Calculated properties

LAK on r2SCAN geometries gives AlP (F-43m) with Ge on 1.56% of the P sites (3.8×10²⁰ cm⁻³) (periodic array of neutral dopants, at the undoped r2SCAN lattice, site symmetry 3m, no spin-orbit coupling) (remark: not checked against measurements; another form is close in energy, and other methods may prefer it; the valence band edge is ill-defined) a calculated ε̄_p(maj) − E_V of the in-gap Ge p level, majority spin of 0.05 eV, a calculated lowest energy of the majority-spin Ge p-like state in the forbidden gap, measured from the valence-band maximum of -0.09 eV, a calculated majority-spin Ge p gap-level top, E − E_VBM of 0.19 eV, an electron filling of the majority-spin germanium p level in the bandgap of 100 % and an on-site Ge contribution to the majority-channel Ge p state in the forbidden gap of 26 %.